Simulation summary

transition-state theory on ωB97M-V//r2SCAN+rVV10 with a CCSD(T) cluster correction gives the reaction SiH2Cl* → SiH* + HCl(g) (elimination from an adsorbed fragment; the group's Cl leaves with one of its own H atoms) at two bonded surface atoms (Ge-SiH2Cl and Ge-H) on H-covered Si(110) surface, apart from the reacting sites (surface supercell of 1.25 nm²) (remark: not checked against measurements; the products lie above the transition state) a decadic logarithm of the kinetic constant for passing over the barrier, k in s⁻¹, at 400 °C of -9.1, a decadic logarithm of the kinetic constant for passing over the barrier, k in s⁻¹, at 600 °C of -3.9, a decadic logarithm of the kinetic constant for passing over the barrier, k in s⁻¹, at 800 °C of -0.6 and a decadic logarithm of the kinetic constant for passing over the barrier, k in s⁻¹, at 1000 °C of 1.6.